Simulation summary

According to r2SCAN meta-GGA, YCm4N5 (space group I4/m) has a total magnetic moment of 27.99 μB per formula unit, a μ_0M_s of 2.08 T and a spin polarization of the density of states at the Fermi level of 63 %.
According to r2SCAN+U, Ba₂La₃Cu₂CmO₁₀ (space group Amm2) has a total magnetic moment of 5 μB per formula unit and a μ_0M_s of 0.22 T.
At the r2SCAN+rVV10 level, Cm₂SBr₄ (space group C2/c) shows a total magnetic moment of 0.00 μB per formula unit.